Calculated properties

compound	symmetry	system	experimental value	method	remark	enthalpy of formation [eV/atom]
akermanite dicalcium magnesium disilicate	-	-	formation enthalpy = -902.3 kcal/mol (akermanite, single crystal, 298 K)	LDA	doubtful: it includes the strain energy of another functional's geometry	-3.3
intermetallic Be₈HfSc₃	Fmmm	-	-	PBEsol	-	-0.1
H₄PbAsCl₃	R3	-	-	SCAN+rVV10	-	-0.5
intermetallic TaNi₄Al₅	P4/mmm	-	-	BLYP	doubtful: it includes the strain energy of another functional's geometry	-0.6
ordered In₀.₅Ga₀.₃₇₅Al₀.₁₂₅As	P4̄m2	-	-	r2SCAN+rVV10	doubtful: it includes the strain energy of another functional's geometry	-0.4
SiCP₂	P2₁	-	-	r2SCAN	-	0.5
ordered BaN₃I₀.₅Br₀.₅	Pm	-	-	r2SCAN	-	-0.9
sodium yttrium bismuth oxide Na₂YBiO₄	P2/m	-	-	LDA	doubtful: it includes the strain energy of another functional's geometry	-2.3
intermetallic ErCoAlGa	Cmc2₁	-	-	PBEsol	-	-0.5
cesium chromium sulfide CsCrS₂	Immm	ferromagnetic	-	r2SCAN	-	-1.1
Zr2Rh4FeNi	Cmmm	-	-	PBEsol	-	-0.6
intermetallic Sc₂FeAl₄Sn₂	I4/mmm	-	-	TM	-	-0.5